compound	space group	system	functional	result
Co5CuAl4	P4/mmm	at 5 GPa	r²SCAN	lattice constant a 2.815 Å; lattice constant c 13.88 Å; density 7.039 g/cm³; mean distance to the nearest neighbour 2.420 Å; shortest distance from Al to its first shell of neighbours 2.413 Å; longest distance from Al to its first shell of neighbours 2.815 Å
Pb4SnS2Se3	R-3m	-2% biaxial strain in the (0001) plane	r²SCAN	lattice constant a 4.203 Å; lattice constant c 53.61 Å; density 7.582 g/cm³; mean distance to the nearest neighbour 2.990 Å; shortest distance from Pb to its first shell of neighbours 2.977 Å; longest distance from Pb to its first shell of neighbours 3.065 Å
Mg4Cd2S5Se	P3m1, No. 156	-	HSE06	lattice constant a 4.089 Å; lattice constant c 20.01 Å; density 3.217 g/cm³; mean distance to the nearest neighbour 2.485 Å; shortest distance from Se to its first shell of neighbours 2.573 Å; longest distance from Se to its first shell of neighbours 2.600 Å
Cs2Rb2KCuSb2	R-3m	+2% biaxial strain in the (10-10) plane	HSE06	lattice constant a 6.283 Å; lattice constant c 29.57 Å; density 3.795 g/cm³; mean distance to the nearest neighbour 3.304 Å; shortest distance from K to its first shell of neighbours 3.917 Å; longest distance from K to its first shell of neighbours 4.439 Å
SnAgCa4N2	Amm2, No. 38	-1.2% [001] uniaxial strain	r²SCAN	lattice constant a 4.977 Å; lattice constant b 3.554 Å; lattice constant c 19.18 Å; density 4.061 g/cm³; mean distance to the nearest neighbour 2.486 Å; shortest distance from Ca to its first shell of neighbours 2.375 Å
RhSrNaF6	P312, No. 149	-	HSE06	lattice constant a 5.545 Å; lattice constant c 5.164 Å; density 3.955 g/cm³; mean distance to the nearest neighbour 2.064 Å; shortest distance from Rh to its first shell of neighbours 1.981 Å; longest distance from Rh to its first shell of neighbours 1.981 Å
Ir4FeRu	Pmmm, No. 47	-	PBEsol	lattice constant a 2.682 Å; lattice constant b 3.768 Å; lattice constant c 8.005 Å; density 19.01 g/cm³; mean distance to the nearest neighbour 2.633 Å
Ga2Fe5Si	I4/mmm, No. 139	ε_biax = -0.75% in the (001) plane	PBEsol	lattice constant a 3.904 Å; lattice constant c 11.38 Å; density 8.552 g/cm³; mean distance to the nearest neighbour 2.387 Å; shortest distance from Si to its first shell of neighbours 2.365 Å; longest distance from Si to its first shell of neighbours 2.365 Å